First-principles data

Experiment gives ZnS (zincblende, F-43m) a formation enthalpy of -206 kJ/mol (298.15 K).
Q: What does TM give for wurtzite ZnS (space group P63mc, no. 186)?
A: The energy of formation is -0.77 eV/atom.

Task: estimate the GGA-PBEsol result for tetragonal Ag1 Ni1 Si2 Zr1 (space group I-4m2, no. 119).
Answer: energy of formation -0.52 eV/atom